* Ca2AlGeAs (P21/m), (010) surface, 12.7 Å film: HSE06 computed smallest direct gap 1.008 eV
* KLi2AsBr6 (R-3), (11-20) surface, 10.0 Å film: HSE06 computed smallest direct gap 3.431 eV